r2SCAN+rVV10 predicts that C26H20N6O12 [P-1] has an electrons per atom (filled shells, C 2p) of 2.7, a band centre from the valence band top (filled shells, C 2p) of -4.90 eV, an electrons per atom (filled shells, H 1s) of 0.7, a band centre from the valence band top (filled shells, H 1s) of -5.77 eV, an electrons per atom (filled shells, O 2p) of 4.5 and a band centre from the valence band top (filled shells, O 2p) of -3.20 eV.

r²SCAN predicts that Sc6Sb3As2Te [C2/m] has an electrons per atom (filled shells, As 4s) of 1.6, a band centre from the Fermi level (filled shells, As 4s) of -11.24 eV, an electrons per atom (filled shells, As 4p) of 4.1, a band centre from the Fermi level (filled shells, As 4p) of -3.12 eV, an electrons per atom (filled shells, Te 5s) of 1.7 and a band centre from the Fermi level (filled shells, Te 5s) of -12.64 eV.

r²SCAN predicts that orthorhombic Ga2HfRh [Cmcm] has an electrons per atom (filled shells, Ga 4p) of 2.3 and a band centre from the Fermi level (filled shells, Ga 4p) of -3.46 eV.

r²SCAN gives Ca3Pt2Au [Cmmm] an electrons per atom (filled shells, Pt 5d) of 9.5, a band centre from the Fermi level (filled shells, Pt 5d) of -2.77 eV, an electrons per atom (filled shells, Au 5d) of 9.8 and a band centre from the Fermi level (filled shells, Au 5d) of -4.87 eV.

r²SCAN gives hexagonal CuIn2Sc6 [P-62m] an electrons per atom (filled shells, Sc 3d) of 1.8, a band centre from the Fermi level (filled shells, Sc 3d) of -1.23 eV, an electrons per atom (filled shells, Cu 3d) of 9.6, a band centre from the Fermi level (filled shells, Cu 3d) of -3.59 eV, an electrons per atom (filled shells, In 5s) of 1.3 and a band centre from the Fermi level (filled shells, In 5s) of -5.76 eV.

r²SCAN predicts that rhombohedral CaO6P2Rb2 [R-3m] has an electrons per atom (filled shells, Rb 4p) of 6.0, a band centre from the valence band top (filled shells, Rb 4p) of -9.29 eV, an electrons per atom (filled shells, P 3p) of 1.5, a band centre from the valence band top (filled shells, P 3p) of -5.23 eV, an electrons per atom (filled shells, O 2p) of 5.1 and a band centre from the valence band top (filled shells, O 2p) of -2.85 eV.

r²SCAN predicts that trigonal NbRuTa [P3m1] has an electrons per atom (filled shells, Ta 5d) of 3.8, a band centre from the Fermi level (filled shells, Ta 5d) of -2.87 eV, an electrons per atom (filled shells, Nb 4d) of 4.3, a band centre from the Fermi level (filled shells, Nb 4d) of -2.40 eV, an electrons per atom (filled shells, Ru 4d) of 7.2 and a band centre from the Fermi level (filled shells, Ru 4d) of -3.23 eV.

r2SCAN+rVV10 predicts that monoclinic LaNa2PuSe4 [P2/m] has an electrons per atom (filled shells, La 5d) of 1.8, an electrons per atom (filled shells, La 4f) of 0.2, a band centre from the valence band top (filled shells, La 4f) of -1.63 eV, an electrons per atom (filled shells, Pu 6d) of 2.0, an electrons per atom (filled shells, Pu 5f) of 5.3 and a band centre from the valence band top (filled shells, Pu 5f) of -0.53 eV.

r²SCAN predicts that monoclinic AuGa3La3 [C2/m] has an electrons per atom (filled shells, La 5d) of 2.0, a band centre from the Fermi level (filled shells, La 5d) of -1.81 eV, an electrons per atom (filled shells, La 4f) of 0.1, a band centre from the Fermi level (filled shells, La 4f) of -1.25 eV, an electrons per atom (filled shells, Au 5d) of 9.5 and a band centre from the Fermi level (filled shells, Au 5d) of -4.87 eV.

r²SCAN predicts that tetragonal Ga2VZr2 [P4/mbm] has an electrons per atom (filled shells, Ga 4p) of 2.5 and a band centre from the Fermi level (filled shells, Ga 4p) of -2.44 eV.

r2SCAN+rVV10 predicts that hexagonal La10Sb3Te3 [P-62m] has an electrons per atom (filled shells, La 5d) of 2.3, a band centre from the Fermi level (filled shells, La 5d) of -1.68 eV, an electrons per atom (filled shells, La 4f) of 0.1, a band centre from the Fermi level (filled shells, La 4f) of -1.66 eV, an electrons per atom (filled shells, Sb 5s) of 1.5 and a band centre from the Fermi level (filled shells, Sb 5s) of -9.34 eV.

r²SCAN predicts that BiGaCrO6 [P42nm] has an electrons per atom (filled shells, Bi 6s) of 1.0, a band centre from the valence band top (filled shells, Bi 6s) of -9.49 eV, an electrons per atom (filled shells, Bi 6p) of 1.1, a band centre from the valence band top (filled shells, Bi 6p) of -4.78 eV, an electrons per atom (filled shells, Ga 4s) of 0.5 and a band centre from the valence band top (filled shells, Ga 4s) of -6.43 eV.

r²SCAN gives monoclinic GeNi2Y2 [C2/c] an electrons per atom (filled shells, Y 4d) of 2.2, a band centre from the Fermi level (filled shells, Y 4d) of -2.36 eV, an electrons per atom (filled shells, Ni 3d) of 8.9, a band centre from the Fermi level (filled shells, Ni 3d) of -2.03 eV, an electrons per atom (filled shells, Ge 4s) of 1.4 and a band centre from the Fermi level (filled shells, Ge 4s) of -9.20 eV.

r²SCAN predicts that rhombohedral AcAlH6 [R-3m] has an electrons per atom (filled shells, H 1s) of 1.1 and a band centre from the valence band top (filled shells, H 1s) of -2.33 eV.

r²SCAN gives TiZn [P4/mmm] an electrons per atom (filled shells, Ti 3d) of 3.2, a band centre from the Fermi level (filled shells, Ti 3d) of -1.46 eV, an electrons per atom (filled shells, Zn 3d) of 9.9 and a band centre from the Fermi level (filled shells, Zn 3d) of -7.22 eV.

r2SCAN+rVV10 predicts that monoclinic C12H16FNO5 [P2_1] has an electrons per atom (filled shells, C 2p) of 2.6, a band centre from the valence band top (filled shells, C 2p) of -5.71 eV, an electrons per atom (filled shells, H 1s) of 0.6, a band centre from the valence band top (filled shells, H 1s) of -6.37 eV, an electrons per atom (filled shells, O 2p) of 4.7 and a band centre from the valence band top (filled shells, O 2p) of -4.65 eV.

r²SCAN gives orthorhombic F16Ga2Sr5 [Ccce] an electrons per atom (filled shells, Ga 4s) of 0.4, a band centre from the valence band top (filled shells, Ga 4s) of -4.75 eV, an electrons per atom (filled shells, Ga 4p) of 0.5, a band centre from the valence band top (filled shells, Ga 4p) of -2.91 eV, an electrons per atom (filled shells, F 2p) of 5.7 and a band centre from the valence band top (filled shells, F 2p) of -1.15 eV.

r2SCAN+rVV10 gives triclinic C7H12N2O3 [P-1] an electrons per atom (filled shells, N 2p) of 3.1 and a band centre from the valence band top (filled shells, N 2p) of -6.26 eV.

r²SCAN gives monoclinic Cu2Pd5Zn2 [Cm] an electrons per atom (filled shells, Pd 4d) of 9.5, a band centre from the Fermi level (filled shells, Pd 4d) of -2.77 eV, an electrons per atom (filled shells, Cu 3d) of 9.8, a band centre from the Fermi level (filled shells, Cu 3d) of -2.40 eV, an electrons per atom (filled shells, Zn 3d) of 10 and a band centre from the Fermi level (filled shells, Zn 3d) of -7.26 eV.

r2SCAN+rVV10 gives orthorhombic MnSe8Ta3 [Imm2] an electrons per atom (filled shells, Mn 3d) of 5.5, a band centre from the Fermi level (filled shells, Mn 3d) of -3.02 eV, an electrons per atom (filled shells, Ta 5d) of 3.9, an electrons per atom (filled shells, Se 4p) of 4.4 and a band centre from the Fermi level (filled shells, Se 4p) of -3.32 eV.

r2SCAN+rVV10 gives monoclinic CdF8Sb2 [C2/m] an electrons per atom (filled shells, Cd 4d) of 9.9, a band centre from the valence band top (filled shells, Cd 4d) of -5.99 eV, an electrons per atom (filled shells, Sb 5s) of 1.7, a band centre from the valence band top (filled shells, Sb 5s) of -4.94 eV, an electrons per atom (filled shells, Sb 5p) of 1.1 and a band centre from the valence band top (filled shells, Sb 5p) of -3.81 eV.

r²SCAN gives hexagonal LaPdSn [P-62m] an electrons per atom (filled shells, La 5d) of 2.1, a band centre from the Fermi level (filled shells, La 5d) of -2.51 eV, an electrons per atom (filled shells, La 4f) of 0.2, a band centre from the Fermi level (filled shells, La 4f) of -2.05 eV, an electrons per atom (filled shells, Pd 4d) of 9.2 and a band centre from the Fermi level (filled shells, Pd 4d) of -3.56 eV.

r2SCAN+rVV10 predicts that triclinic C4H10TeS2Br4 [P1] has an electrons per atom (filled shells, S 3p) of 4.0, an electrons per atom (filled shells, Br 4p) of 5.4 and a band centre from the valence band top (filled shells, Br 4p) of -1.60 eV.

r²SCAN gives orthorhombic AlCaGaS4 [Cmcm] an electrons per atom (filled shells, Ga 4s) of 0.9, a band centre from the valence band top (filled shells, Ga 4s) of -7.62 eV, an electrons per atom (filled shells, Ga 4p) of 1.6, an electrons per atom (filled shells, Al 3p) of 1.6, an electrons per atom (filled shells, S 3p) of 4.9 and a band centre from the valence band top (filled shells, S 3p) of -2.38 eV.

r²SCAN gives AmZn3P3 [Cmcm] an electrons per atom (filled shells, Am 6d) of 2.3, an electrons per atom (filled shells, Am 5f) of 6.6, a band centre from the Fermi level (filled shells, Am 5f) of -0.72 eV, an electrons per atom (filled shells, Zn 3d) of 10, a band centre from the Fermi level (filled shells, Zn 3d) of -7.14 eV and an electrons per atom (filled shells, P 3p) of 4.3.

r²SCAN predicts that tetragonal AgCd2GaS4 [I-42m] has an electrons per atom (filled shells, Ga 4p) of 1.7, an electrons per atom (filled shells, S 3p) of 5.0 and a band centre from the valence band top (filled shells, S 3p) of -2.59 eV.

r²SCAN gives cubic CoCuGaMn [F-43m] an electrons per atom (filled shells, Mn 3d) of 5.7, a band centre from the Fermi level (filled shells, Mn 3d) of -2.88 eV, an electrons per atom (filled shells, Co 3d) of 7.8, a band centre from the Fermi level (filled shells, Co 3d) of -2.49 eV, an electrons per atom (filled shells, Cu 3d) of 9.7 and a band centre from the Fermi level (filled shells, Cu 3d) of -3.93 eV.

r2SCAN+rVV10 gives rhombohedral Cd2STe [R3m] an electrons per atom (filled shells, Cd 4d) of 10, a band centre from the valence band top (filled shells, Cd 4d) of -8.52 eV, an electrons per atom (filled shells, Te 5s) of 1.9, a band centre from the valence band top (filled shells, Te 5s) of -10.93 eV, an electrons per atom (filled shells, Te 5p) of 5.1 and a band centre from the valence band top (filled shells, Te 5p) of -2.12 eV.

r²SCAN predicts that La2PH3 [P-3m1] has an electrons per atom (filled shells, La 5d) of 1.9, an electrons per atom (filled shells, La 4f) of 0.2, a band centre from the valence band top (filled shells, La 4f) of -1.21 eV, an electrons per atom (filled shells, P 3p) of 3.9, a band centre from the valence band top (filled shells, P 3p) of -0.90 eV and an electrons per atom (filled shells, H 1s) of 1.2.

r2SCAN+rVV10 predicts that monoclinic GdP2Rb3S8 [P2_1] has an electrons per atom (filled shells, S 3p) of 4.7 and a band centre from the valence band top (filled shells, S 3p) of -2.24 eV.

r²SCAN gives tetragonal IrRuSi2Yb [I-4m2] an electrons per atom (filled shells, Ir 5d) of 8.1, a band centre from the Fermi level (filled shells, Ir 5d) of -3.46 eV, an electrons per atom (filled shells, Si 3p) of 2.7 and a band centre from the Fermi level (filled shells, Si 3p) of -3.98 eV.

r2SCAN+rVV10 predicts that BaSnSe2F [P4/nmm] has an electrons per atom (filled shells, Se 4p) of 4.7, a band centre from the Fermi level (filled shells, Se 4p) of -2.23 eV, an electrons per atom (filled shells, F 2p) of 5.8 and a band centre from the Fermi level (filled shells, F 2p) of -4.59 eV.